[CCSD(T)//ωB97X-D3(BJ)] MoHCl4 + BH3 → MoH2Cl3 + BH2Cl (gas-phase ligand exchange) (remark: not checked against measurements): enthalpy of reaction at 298 K = -54.1 kJ mol⁻¹
[HSE06 on r2SCAN geometries] amorphous In-Ga-Zn-O (In:Ga:Zn = 2:1:2), O atom (bonded to 3 In and 1 Ga at 2.01 to 2.23 Å), quenched structure 6, no defects (remark: such values missed their lab check; a learned potential made the glass): ¹⁷O quadrupole coupling constant (C_Q) = 1.91 MHz
[r2SCAN ΔSCF] AlN, Ga-B pair (Ga(Al)–B(Al)), charge 0, atom: Ga with 4 N at 1.92 to 1.99 Å, part of the defect (remark: such values missed their lab check, which had only other elements): Ga 2p core-level binding energy shift relative to substitutional Ga on the Al site in charge state 0 = 0.00 eV, Ga 2p BE shift due to initial-state effects, relative to the Ga-on-Al defect at q = 0 = 0.02 eV, Ga 2p XPS shift due to final-state effects (referenced to gallium substituting for aluminum in the 0 charge state) = -0.02 eV
[DFT (r2SCAN)] amorphous In-Ga-Zn-O (In:Ga:Zn = 3:2:1), O atom (bonded to 4 In; 3.85 Å from the defect) at interstitial H (charge +1; as a hydroxyl; nearest metals Ga at 2.4 Å, In at 2.6 Å, Ga at 2.7 Å, Ga at 3.1 Å and Ga at 3.2 Å) (remark: not checked against measurements; a learned potential made the glass; includes a lasting rearrangement of the glass; without the cell's charged background, about 0.2 eV higher per unit of positive charge; with the core hole its sign may differ): O 1s binding energy shift in the initial-state approximation, relative to the O mean in the pristine film = 0.17 eV, defect-induced initial-state shift in the O 1s binding energy of the same atom = 0.09 eV
[HSE06 on r2SCAN geometries] amorphous In-Ga-Zn-O (In:Ga:Zn = 5:1:3), O atom (bonded to 2 In and 2 Zn at 1.99 to 2.27 Å) (the higher in coupling of 2 such), quenched structure 5, no defects (remark: such values missed their lab check; a learned potential made the glass): ¹⁷O quadrupole coupling constant (C_Q) = 1.85 MHz
[harmonic transition-state theory on rev-vdW-DF2] elementary step Ni(CH2CHCH2)2* + * → Ni(CH2CHCH2)(CH2CHCH)* + H* on Ni2Al3(10-11) with Al termination (remark: this method missed its lab check on barriers): log10 of the forward rate coefficient in s⁻¹ at 200 °C = 5.9, log10 of the forward rate coefficient in s⁻¹ at 300 °C = 7.1, log10 of the forward rate coefficient in s⁻¹ at 400 °C = 7.9, log10 kb (s⁻¹ per site, unit coverages) at 300 °C = 1.1, reactive sticking coefficient at 300 °C (log10) = 0.0
[DFT (r2SCAN)] NiSi (#62), pair of off-center substitutional O atoms on Ni sites, MnP-type structure, 96-site supercell, pair separation 2.80 Å, ideal site separation 3.34 Å, 1 shared host neighbour(s), each O coordinated by 3 Si: V_rel(pair) − ΣV_rel(isolated defects) = 0.8 Å^3, largest shift in position of any host atom = 0.27 angstrom, Bader charge on O = -1.71 e, nearest O–Si separation = 1.73 angstrom, displacement of O from the ideal lattice site = 1.16 angstrom
[harmonic transition-state theory on RPBE//rev-vdW-DF2] the reaction SiH2Br2* → SiHBr2* + H* on Si-terminated ZrSi2(021) (axes c < a < b): log10 kb (s⁻¹ per site, unit coverages) at 300 °C = 2.0, reactive sticking coefficient at 300 °C (log10) = -7.6
[PBEsol on HSE06 geometries] diamond-cubic Ge (Fd-3m), B on Ge's site next to S on Ge's site, at the measured lattice, charge 0, spin 1/2, about Cs symmetry, nucleus: Ge with 4 Ge at 2.44 to 2.45 Å, 6.1 Å from the atom with the most spin (remark: the isotropic part lacks core polarization): ⁷³Ge isotropic HF parameter a = -10.8 MHz, uniaxial part (A∥ − A_iso)/2 of the Ge-73 hyperfine tensor = -1.02 MHz
[r2SCAN ΔSCF on r2SCAN+rVV10 geometries] amorphous InGaZnO4 with 6.9 OH per nm², C atom (bonded to H and 2 C; one of 5 alike) of intact adsorbed aniline, coverage 0.86 per nm² (remark: not checked against measurements; one small patch, and a learned potential made the glass; the surface is metastable, as it has a lower form): C 1s binding energy shift referenced to the C bonded to H and 2 C in gas-phase C6H5NH2, average of 5 such atoms = -0.09 eV, initial-state part of the C 1s shift (relative to C bonded to H and 2 C in gaseous aniline, a mean over 5 such atoms) = 0.93 eV, final-state (screening) part of the C 1s shift (relative to C bonded to H and 2 C in gaseous aniline, a mean over 5 such atoms) = -1.02 eV
[HSE06 ΔSCF] SiO2 on 4H-SiC(11-20), C atom (bonded to 4 Si at 1.84 to 1.91 Å; bonded to the added Si; 2.3 Å into the 4H-SiC from the interface) at Si on C's site (charge +4; 2.4 Å into the 4H-SiC from the interface) in a stack (remark: atoms' shifts narrowly missed their lab check; one small model of the interface; includes a wider rearrangement of the stack; atoms move off their sites; not converged with the cell's size): C 1s core-level shift relative to the same atom in the defect-free structure = 1.80 eV
[TASK] Zn replacing Al near the interface of an amorphous Al2O3 layer on amorphous InGaZnO4, 0.9 Å from interface 1 in a-Al2O3, coordinated by 4 O (remark: one site in one model; one charge is only metastable; the glass itself may hold the carrier; includes a wider rearrangement of the stack; involves a charge at which the stack's own anions bond to each other; not converged with the cell's size; the same calculation in HSE06 missed its lab check): (+1/0) charge transition level above the VBM of amorphous InGaZnO4 = -0.15 eV, (+1/-1) charge transition level above the VBM of amorphous InGaZnO4 = 0.01 eV
[PBE0-D3(BJ)/SMD//B3LYP-D4] aq. Br2 oxidation of Al(OH)2(H2O)-NH2 (Al-N bond, AlN cluster model), 3 more waters included explicitly, 1 mol dm⁻³ etchant, oxidation proceeds stepwise (remark: this method missed its lab check; includes the metal's uptake of water; the metal may hold too few waters): ΔGRC relative to isolated reactants (T = 25 °C) = 21.6 kJ mol⁻¹, ΔG‡(TS1) vs. separated reactants (N–Br formation, 25 °C) = 91.7 kJ mol⁻¹, first-intermediate Gibbs energy relative to separated reactants, bond unbroken and no new group apart from water on the metal at 25 °C = 21.2 kJ mol⁻¹, second-intermediate Gibbs free energy relative to the reactant asymptote, with the bond whole and no new group other than water on the metal after the oxidant has split, 25 °C = 12.4 kJ mol⁻¹, Gibbs free energy of the product complex relative to the separated reactants at 25 °C = 0.5 kJ mol⁻¹
[RPBE] S at the Σ11 (113)[1-10] symmetric tilt grain boundary in fcc Ag, one solute atom per 0.70 nm² (remark: the same calculation in r2SCAN missed its lab check): E_seg at the most favorable segregation site, relative to a substitutional site in bulk Ag (negative if bound) = -0.08 eV
[r2SCAN+rVV10] lone palladium atom on a free-standing one-layer 1T-ZrS2 membrane with two S vacancies, one in each face and as near each other as possible, at its most stable site (remark: the spin state depends on the k-mesh): Hirshfeld magnetic moment of Pd = 0.01 μ_B, net magnetic moment (spin) = 2 μ_B
[r2SCAN on HSE06 geometries] beta-Ga2O3 (#12), Ag substituting for Ga (Ag(Ga)), charge +1, spin 1/2, on the Ga site with 6 O at a mean 2.00 Å, about C1 symmetry, nucleus: Ga with 4 O at 1.83 to 1.85 Å, 1.85 Å from the atom with the most spin (remark: the isotropic part lacks core polarization; in a test radical the isotropic part was over 25% off the all-electron value): Fermi contact term for ⁶⁹Ga = -35.3 MHz, ⁶⁹Ga anisotropic hyperfine parameter b (A∥ = a + 2b) = 2.58 MHz
[HSE06-D3(BJ)//r2SCAN+rVV10 with a CCSD(T) cluster correction] α-cristobalite SiO2(101) with 4.9 NH2 per 100 Å², etch step (*O)3Si(NH2) + HF(g) + H2O(g) → (*O)2SiF(NH2) + *OH + H2O(g) (HF breaking the Si-O back bond, with H2O as the proton's relay), computational cell spanning 1.63 nm² in the surface plane (remark: r2SCAN+rVV10 missed its lab check on barriers; a lower path may exist; the surface is metastable, as it has a lower form): activation barrier relative to the adsorbed reactants = 1.67 eV, energy of the transition state with respect to the infinitely separated reactants = 0.52 eV, reverse barrier height measured from the adsorbed product state = 0.57 eV
[hybrid DFT (HSE06)] HfZrO4 (Pc), C on O's site next to Ti on Hf's site, polar orthorhombic phase, Hf and Zr in alternate (001) planes, charge -1, spin 1/2, on the O site with 2 Hf and 1 Zr at a mean 2.11 Å, about C1 symmetry, nucleus: Zr with 6 O at 2.03 to 2.32 Å and 1 C at 2.27 Å, 2.27 Å from the atom with the most spin (remark: hardly checked against measurements for such a metal; this charge is never the stable one; the isotropic part lacks core polarization): Zr-91 spin-dipolar hyperfine constant A_dip (A∥ = A_iso + 2A_dip) = -1.85 MHz
[DFT (r2SCAN)] beta-Si3N4, P-B pair (P(Si)–B(Si)), charge +1, C1 symmetry, local vibrational mode: the 2nd highest of 2 found about its light atoms, in a phonon gap (remark: the defect has a further local mode, which wasn't calculated; may lie within the host's longitudinal optical band): fraction of the mode's kinetic energy on one N atom 1.65 Å from the defect P atom = 0.31, KE(defect P)/KE(mode) = 0.08, kinetic energy fraction of the mode localized on a Si atom near the defect = 0.07, KE(defect B)/KE(mode) = 0.06, fraction of the mode's kinetic energy on one N atom 1.66 Å from the defect P atom = 0.06, fraction of the mode's kinetic energy on one N atom 1.68 Å from the defect B atom = 0.06
[HSE06 on r2SCAN+rVV10 geometries] polar Pca2₁ phase of HfO2 with 6.25 cat.% La and 6.25 cat.% Ta, (001)-oriented film at +2% epitaxial strain, biaxial, one Hf28La2Ta2O64 special quasirandom structure, uniform switching through the t-phase (remark: the tetragonal structure is no minimum here, so the path may pass by others): computed bandgap (at the transition state) = 5.58 eV
[rev-vdW-DF2] pristine Ni(111), ordered monolayer of the thiol C12H23F3S (R-SH → RS* + ½ H2, R = 12,12,12-trifluorododecyl), 1-molecule cell, 3.85 molecules/nm²: no. of gauche bonds in tails = 0 per cell, mean number of adsorbate–substrate bonds = 2 per molecule, average S(molecule)–Ni(surface) bond distance = 2.17 angstrom
[r2SCAN+rVV10] bare Ru(0001) surface, band of the rock of CH3 bonded to O (2 modes per cell) at the reacting site before the step OMe* → H2C=O* + H* (earlier: OMe is adsorbed alone), cell covering 1.0 square nanometres (remark: not checked against measurements): infrared intensity I⊥ (per cell, field perpendicular to the surface plane) = 0.0 km/mol
[DFT (r2SCAN)] amorphous In-Ga-Zn-O (In:Ga:Zn = 2:3:1), O atom (bonded to 2 In, 1 Ga and 1 Zn; 3.14 Å from the defect) at interstitial H (charge +1; as a hydroxyl; nearest metals Ga at 2.3 Å, Ga at 2.5 Å, Ga at 2.5 Å, Ga at 2.9 Å and Zn at 3.0 Å) (remark: such values missed their lab check; a learned potential made the glass; includes a lasting rearrangement of the glass): ¹⁷O quadrupole coupling constant (C_Q) = -3.15 MHz, EFG asymmetry parameter η = 0.89
[optB88-vdW//rev-vdW-DF2] the reaction SiH2I2* → SiHI2* + H* on Si-terminated TaSi2(10-12) precovered with 7.9 CH3 per nm², 1.53 nm² cell (remark: the same calculation in rev-vdW-DF2 missed its lab check on clean surfaces' barriers; the surface itself rearranges; an adsorbed state may be short-lived; it may split as it lands; the layer has a lower arrangement that the search missed; the saddle is mainly another motion than the bond's breaking): ETS − EIS, with the adsorbed reactant as initial state = 0.71 eV